Compound, Space group, Method, Remark, ΔE_mix vs. C2 SnSi2O6 and C2 GeSi2O6 [meV per atom]
SnGeSi4O12, C2, LAK, doubtful: it includes the strain energy of another functional's geometry, 3.110